DFT results

formula	symmetry	case	theory	remark	cell spin magnetic moment [μ_B]	largest single-site spin moment (m$_{max}$) [μ_B]
HZO (HfZrO$_4$)	P$\bar{4}$m2	Vac$_\text{Zr}^{0}$, 24-atom host supercell	DFT-LDA	-	4.001	0.537
Mg$_4$HgS$_5$	Cm	Br$_\text{S}$ (site 2 of 5), substituted fraction x = 1/15	HSE06 hybrid DFT	doubtful	0.500	0.093
zinc germanium nitride (ZnGeN$_2$)	R3m	Vac$_\text{Zn}^{0}$, biaxial ε$_∥$ = -0.8%, (0001) plane in the ordered lattice's basis, cell size 28 atoms	DFT (PBEsol)	doubtful	0.222	0.023
K$_{4}$ZnAs$_{2}$	R$\bar{3}$m	neutral Li interstitial, 28-site supercell	DFT (PBEsol)	doubtful: the moment doesn't fit the electron count, so bands are partly filled on this k-mesh	0.750	0.024
B20 cobalt monosilicide	P2$_1$3	Vac$_\text{Si}^{0}$, 32-atom host supercell	DFT (PBE)	doubtful: the moment doesn't fit the electron count, so bands are partly filled on this k-mesh	3.554	0.356
ZnMgO$_2$	P3m1	Fe$_\text{Zn}$, substituted fraction x = 1/9	DFT (PBEsol)	doubtful: the moment doesn't fit the electron count, so bands are partly filled on this k-mesh	4.175	3.560
K$_3$ClI$_2$	C2/m	Vac$_\text{I}^{0}$, biaxial ε$_∥$ = +2.4%, (11$\bar{2}$0) plane in the ordered lattice's basis, cell size 24 atoms	DFT (PBEsol)	-	0.926	0.017
HfSiC$_2$	P3m1	N$_\text{C}$ (next to 4 Si), N doping level: 25%	HSE06 hybrid DFT	doubtful	0.040	0.011